C7H7ClN4 (P21/c) by r2SCAN+rVV10 -> Cl 3p orbital occupancy per atom 5.8, occupied Cl 3p band centre relative to the VBM -0.22 eV
C14H18Br2N2 (#1) by r2SCAN+rVV10 -> Br 4p orbital occupancy per atom 5.7, occupied Br 4p band centre relative to the VBM -0.27 eV
GeK4O4 (#2) by r²SCAN -> K 3p orbital occupancy per atom 6.0, occupied K 3p band centre relative to the VBM -12.32 eV, Ge 4s orbital occupancy per atom 0.6, occupied Ge 4s band centre relative to the VBM -5.56 eV, Ge 4p orbital occupancy per atom 1.0, occupied Ge 4p band centre relative to the VBM -2.69 eV
Al3AuTi2 (#166) by r²SCAN -> Ti 3d orbital occupancy per atom 2.9, occupied Ti 3d band center relative to the Fermi level -1.21 eV, Au 5d orbital occupancy per atom 9.5, occupied Au 5d band center relative to the Fermi level -6.23 eV, Al 3p orbital occupancy per atom 2.5, occupied Al 3p band center relative to the Fermi level -3.75 eV
Sr2Pd4GaSi3 (P-4m2) by r²SCAN -> Si 3p orbital occupancy per atom 3.0, occupied Si 3p band center relative to the Fermi level -3.07 eV
F6GaRh (#148) by r²SCAN -> F 2p orbital occupancy per atom 5.5, occupied F 2p band centre relative to the VBM -4.28 eV
C2H5AgN2O5 (#14) by r2SCAN+rVV10 -> N 2p orbital occupancy per atom 2.8, occupied N 2p band centre relative to the VBM -8.19 eV, H 1s orbital occupancy per atom 0.5, occupied H 1s band centre relative to the VBM -7.07 eV
Ba2LaPt (#129) by r²SCAN -> Pt 5d orbital occupancy per atom 9.0, occupied Pt 5d band center relative to the Fermi level -3.60 eV
B2DyOs (#62) by r²SCAN -> Dy 5d orbital occupancy per atom 2.2, occupied Dy 5d band center relative to the Fermi level -3.13 eV, Os 5d orbital occupancy per atom 6.8, occupied Os 5d band center relative to the Fermi level -3.18 eV, B 2p orbital occupancy per atom 2.5, occupied B 2p band center relative to the Fermi level -4.31 eV
C11H15ClN2O2 (#11) by r2SCAN+rVV10 -> N 2p orbital occupancy per atom 2.8, occupied N 2p band centre relative to the VBM -6.66 eV, Cl 3p orbital occupancy per atom 5.1, occupied Cl 3p band centre relative to the VBM -3.61 eV
C14H10O2N2Br2 (#2) by r2SCAN+rVV10 -> C 2p orbital occupancy per atom 2.7, occupied C 2p band centre relative to the VBM -5.49 eV, H 1s orbital occupancy per atom 0.6, occupied H 1s band centre relative to the VBM -6.70 eV, O 2p orbital occupancy per atom 4.6, occupied O 2p band centre relative to the VBM -5.29 eV
Al2Au7In (#139) by r²SCAN -> Al 3p orbital occupancy per atom 2.5, occupied Al 3p band center relative to the Fermi level -4.21 eV
Ca5N2Sn3Sr2 (#65) by r²SCAN -> Sn 5s orbital occupancy per atom 1.7, occupied Sn 5s band center relative to the Fermi level -7.17 eV, Sn 5p orbital occupancy per atom 3.8, occupied Sn 5p band center relative to the Fermi level -1.78 eV, N 2p orbital occupancy per atom 4.9, occupied N 2p band center relative to the Fermi level -2.08 eV
Lu3SbO7 (P-1) by r²SCAN -> Lu 5d orbital occupancy per atom 1.2, occupied Lu 5d band centre relative to the VBM -2.80 eV, Lu 4f orbital occupancy per atom 14, occupied Lu 4f band centre relative to the VBM -1.86 eV, Sb 5s orbital occupancy per atom 0.7, occupied Sb 5s band centre relative to the VBM -8.17 eV
ordered Y4Sn0.5Ge2.5 (#82) by r²SCAN -> Y 4d orbital occupancy per atom 2.0, occupied Y 4d band center relative to the Fermi level -2.35 eV, Sn 5s orbital occupancy per atom 1.3, occupied Sn 5s band center relative to the Fermi level -7.60 eV, Sn 5p orbital occupancy per atom 3.2, occupied Sn 5p band center relative to the Fermi level -2.14 eV
BaPd2S4 (#11) by r²SCAN -> Ba 5p orbital occupancy per atom 6.0, occupied Ba 5p band centre relative to the VBM -12.59 eV, Pd 4d orbital occupancy per atom 8.9, occupied Pd 4d band centre relative to the VBM -2.49 eV, S 3p orbital occupancy per atom 4.6, occupied S 3p band centre relative to the VBM -3.07 eV
NS3Y3 (#62) by r²SCAN -> Y 4d orbital occupancy per atom 1.6, occupied Y 4d band centre relative to the VBM -2.73 eV, N 2p orbital occupancy per atom 4.1, occupied N 2p band centre relative to the VBM -1.17 eV, S 3p orbital occupancy per atom 4.8, occupied S 3p band centre relative to the VBM -2.21 eV
Ba2Fe11Ge2O22 (P-3m1) by r2SCAN+U -> Ge 4p orbital occupancy per atom 1.0, occupied Ge 4p band center relative to the Fermi level -5.97 eV, O 2p orbital occupancy per atom 5.2, occupied O 2p band center relative to the Fermi level -4.73 eV
Cu6GaZn3 (#11) by r²SCAN -> Cu 3d orbital occupancy per atom 9.8, occupied Cu 3d band center relative to the Fermi level -3.40 eV, Zn 3d orbital occupancy per atom 10, occupied Zn 3d band center relative to the Fermi level -7.81 eV, Ga 4s orbital occupancy per atom 1.3, occupied Ga 4s band center relative to the Fermi level -7.13 eV
K2Fe(SO4)2·6H2O Tutton salt by r2SCAN+U -> S 3p orbital occupancy per atom 1.2, occupied S 3p band centre relative to the VBM -7.59 eV, O 2p orbital occupancy per atom 5.0, occupied O 2p band centre relative to the VBM -4.97 eV
CGeMo2 (#194) by r²SCAN -> Mo 4d orbital occupancy per atom 5.2, occupied Mo 4d band center relative to the Fermi level -3.71 eV, Ge 4s orbital occupancy per atom 1.4, occupied Ge 4s band center relative to the Fermi level -9.30 eV, Ge 4p orbital occupancy per atom 2.7, occupied Ge 4p band center relative to the Fermi level -3.89 eV
AgGa4La2Pt3 (#115) by r²SCAN -> Ag 4d orbital occupancy per atom 9.7, occupied Ag 4d band center relative to the Fermi level -5.36 eV, Ga 4s orbital occupancy per atom 1.2, occupied Ga 4s band center relative to the Fermi level -6.63 eV, Ga 4p orbital occupancy per atom 2.2, occupied Ga 4p band center relative to the Fermi level -2.98 eV
CrMg3N8Ta3 (#166) by r²SCAN -> Cr 3d orbital occupancy per atom 4.4, occupied Cr 3d band centre relative to the VBM -2.10 eV, Ta 5d orbital occupancy per atom 2.7, occupied Ta 5d band centre relative to the VBM -4.82 eV, N 2p orbital occupancy per atom 4.4, occupied N 2p band centre relative to the VBM -3.72 eV
IrRhW2 (#25) by r²SCAN -> W 5d orbital occupancy per atom 4.9, occupied W 5d band center relative to the Fermi level -2.87 eV, Rh 4d orbital occupancy per atom 8.1, occupied Rh 4d band center relative to the Fermi level -3.26 eV, Ir 5d orbital occupancy per atom 7.8, occupied Ir 5d band center relative to the Fermi level -3.62 eV
Br6GaHfLi (#163) by r2SCAN+rVV10 -> Ga 4s orbital occupancy per atom 1.9, occupied Ga 4s band centre relative to the VBM -3.14 eV, Ga 4p orbital occupancy per atom 0.9, Hf 5d orbital occupancy per atom 2.5, Br 4p orbital occupancy per atom 5.4, occupied Br 4p band centre relative to the VBM -2.65 eV
F8MoPb2Rb (#10) by r2SCAN+U -> Mo 4d orbital occupancy per atom 3.8, occupied Mo 4d band centre relative to the VBM -2.21 eV, F 2p orbital occupancy per atom 5.6, occupied F 2p band centre relative to the VBM -3.78 eV
Cd3Tb (#63) by r²SCAN -> Tb 5d orbital occupancy per atom 2.9, occupied Tb 5d band center relative to the Fermi level -1.63 eV, Cd 4d orbital occupancy per atom 10, occupied Cd 4d band center relative to the Fermi level -9.09 eV
Na2AgCrCl6 (P21/c) by r2SCAN+U -> Ag 4d orbital occupancy per atom 9.9, occupied Ag 4d band centre relative to the VBM -1.61 eV, Cr 3d orbital occupancy per atom 4.4, occupied Cr 3d band centre relative to the VBM -2.48 eV, Cl 3p orbital occupancy per atom 5.6, occupied Cl 3p band centre relative to the VBM -2.36 eV
C36H30As2N2O4Pd (#2) by r2SCAN+rVV10 -> O 2p orbital occupancy per atom 4.4, occupied O 2p band centre relative to the VBM -3.41 eV
LuUO4 (R-3m) by r2SCAN+U -> Lu 5d orbital occupancy per atom 1.1, occupied Lu 5d band centre relative to the VBM -4.28 eV, Lu 4f orbital occupancy per atom 14, occupied Lu 4f band centre relative to the VBM -3.49 eV, U 6d orbital occupancy per atom 1.5, occupied U 6d band centre relative to the VBM -5.05 eV
tetragonal BiBrO (#129) by r2SCAN+rVV10 -> Br 4p orbital occupancy per atom 5.4, occupied Br 4p band centre relative to the VBM -1.28 eV
Ag3Ga2La (#12) by r²SCAN -> La 5d orbital occupancy per atom 2.1, occupied La 5d band center relative to the Fermi level -2.00 eV, La 4f orbital occupancy per atom 0.1, occupied La 4f band center relative to the Fermi level -1.51 eV, Ag 4d orbital occupancy per atom 9.8, occupied Ag 4d band center relative to the Fermi level -5.02 eV